- Co5Al3 (space group Cmmm): SevenNet-0 (machine-learned potential) isotropic shear modulus μ (Hill approximation) 82.01 GPa, VRH-averaged elastic modulus E 212.1 GPa, isotropic Poisson ratio (VRH) 0.293, speed of sound (longitudinal, polycrystalline) 6.439 km/s, S-wave velocity of the polycrystalline material 3.482 km/s, elastic Debye temperature θD 512.2 K
- ordered TaPtAl0.75In0.25 (space group P-43m): PET-OMat-S (machine-learned potential) isotropic shear modulus μ (Hill approximation) 70.73 GPa, VRH-averaged elastic modulus E 186.2 GPa, highest Γ-point phonon frequency of the simulation cell 313.7 1/cm, energy of mixing ΔE_mix (reference states: TaPtAl and TaPtIn, both in space group F-43m) 7.058 meV per atom, isotropic Poisson ratio (VRH) 0.316, speed of sound (longitudinal, polycrystalline) 4.619 km/s
- K2NaNbSe4 (space group I-42m): PET-MAD-S 1.6 (machine-learned potential) isotropic shear modulus μ (Hill approximation) 6.08 GPa, VRH-averaged elastic modulus E 16.44 GPa, C11 40.55 GPa, C12 7.74 GPa, C13 7.12 GPa, C33 41.42 GPa
- Hf5Si4 (space group P63/mcm): SevenNet-0 (machine-learned potential) isotropic shear modulus μ (Hill approximation) 52.89 GPa, VRH-averaged elastic modulus E 140.2 GPa, C11 232.8 GPa, C12 114.1 GPa, C13 88.28 GPa, C33 176.1 GPa
- BaSiSe3 (space group C2/m): PET-OMAD-S (machine-learned potential) isotropic shear modulus μ (Hill approximation) 9.25 GPa, VRH-averaged elastic modulus E 24.96 GPa, isotropic Poisson ratio (VRH) 0.349, speed of sound (longitudinal, polycrystalline) 2.883 km/s, S-wave velocity of the polycrystalline material 1.389 km/s, elastic Debye temperature θD 153.3 K
- Mg2TeCl2 (space group R-3m): MACE-MPA-0+D3(BJ) (machine-learned potential) isotropic shear modulus μ (Hill approximation) 10.57 GPa, VRH-averaged elastic modulus E 26.40 GPa, C11 54.04 GPa, C12 14.94 GPa, C13 6.35 GPa, C33 18.52 GPa
- ordered PtI1.5BrCl0.5 (space group P1): PET-OMat-S+D3(BJ) (machine-learned potential) isotropic shear modulus μ (Hill approximation) 10.36 GPa, VRH-averaged elastic modulus E 26.61 GPa, highest Γ-point phonon frequency of the simulation cell 287.2 1/cm, energy of mixing ΔE_mix (reference states: PtI2Br and PtBrCl2, both in space group C2/c) 2.790 meV per atom, isotropic Poisson ratio (VRH) 0.284, speed of sound (longitudinal, polycrystalline) 2.249 km/s
- Sc2TiRh3 (space group P4/mmm): MACE-MPA-0 (machine-learned potential) isotropic shear modulus μ (Hill approximation) 48.08 GPa, VRH-averaged elastic modulus E 129.8 GPa, C11 210.8 GPa, C12 122.8 GPa, C13 113.4 GPa, C33 182.0 GPa
- ordered Cs0.5Rb0.5CdSb0.5As0.5 (space group Imm2): MACE-MPA-0 (machine-learned potential) isotropic shear modulus μ (Hill approximation) 9.60 GPa, VRH-averaged elastic modulus E 24.32 GPa, highest Γ-point phonon frequency of the simulation cell 141.8 1/cm, energy of mixing ΔE_mix (reference states: CsRbCd2Sb2 and CsRbCd2As2, both in space group P4mm) 5.568 meV per atom, isotropic Poisson ratio (VRH) 0.267, speed of sound (longitudinal, polycrystalline) 2.453 km/s
- Sr4TiRuO8 (space group Cmmm): SevenNet-l3i5 (machine-learned potential) isotropic shear modulus μ (Hill approximation) 60.87 GPa, VRH-averaged elastic modulus E 157.1 GPa, highest Γ-point phonon frequency of the simulation cell 753.3 1/cm, energy of mixing ΔE_mix (reference states: Sr2TiO4 and Sr2RuO4, both in space group I4/mmm) -6.743 meV per atom, isotropic Poisson ratio (VRH) 0.290, speed of sound (longitudinal, polycrystalline) 6.234 km/s
- Fr3Cu3Sb2 (space group R-3m): PET-MAD-S 1.6 (machine-learned potential) isotropic shear modulus μ (Hill approximation) 4.77 GPa, VRH-averaged elastic modulus E 13.40 GPa, C11 31.90 GPa, C12 14.80 GPa, C13 21.16 GPa, C33 37.46 GPa
- PtTeS4 (space group P-1): rVV10 isotropic shear modulus μ (Hill approximation) 17.20 GPa, VRH-averaged elastic modulus E 45.03 GPa, isotropic Poisson ratio (VRH) 0.309
- Co4Pt6Ni2CuAu3 (space group P1): EAM (force field) isotropic shear modulus μ (Hill approximation) 46.18 GPa, VRH-averaged elastic modulus E 128.8 GPa, highest Γ-point phonon frequency of the simulation cell 269.5 1/cm, energy of mixing ΔE_mix (reference states: Co2Pt3NiCu2 and Co2Pt3NiAu2, both in space group C2/m) -1.773 meV per atom, isotropic Poisson ratio (VRH) 0.394, speed of sound (longitudinal, polycrystalline) 3.966 km/s
- FeNi4Al3 (space group Cmmm): EAM (force field) (remark: not the ground state) isotropic shear modulus μ (Hill approximation) 43.87 GPa, VRH-averaged elastic modulus E 114.9 GPa, highest Γ-point phonon frequency of the simulation cell 350.0 1/cm, isotropic Poisson ratio (VRH) 0.310, speed of sound (longitudinal, polycrystalline) 5.138 km/s, S-wave velocity of the polycrystalline material 2.697 km/s
- YScAu2Ge2 (space group P3m1): PET-MAD-S 1.6 (machine-learned potential) isotropic shear modulus μ (Hill approximation) 44.04 GPa, VRH-averaged elastic modulus E 115.0 GPa, C11 169.8 GPa, C12 99.81 GPa, C13 61.02 GPa, C33 128.2 GPa
- VWAl (space group P3m1): MACE-MPA-0 (machine-learned potential) isotropic shear modulus μ (Hill approximation) 77.41 GPa, VRH-averaged elastic modulus E 207.6 GPa, C11 347.5 GPa, C12 159.6 GPa, C13 141.9 GPa, C33 379.4 GPa